amorphous In-Ga-Zn oxide (In:Ga:Zn = 2:1:3), O atom (bonded to 2 In and 1 Zn; 3.08 Å from the defect) at an O vacancy (charge 0; the missing O was bonded to 2 In and 1 Zn; nearest metals In at 1.7 Å, In at 2.2 Å, Zn at 2.4 Å, In at 3.0 Å and In at 3.1 Å)
functional: r²SCAN
remark: not checked against measurements; a learned potential made the glass; with the core hole its sign may differ
initial-state contribution to the O 1s binding energy shift from the average over O atoms in the defect-free film: -0.03 eV
initial-state contribution to the O 1s binding energy shift, referenced to the same atom with no defect present: 0.13 eV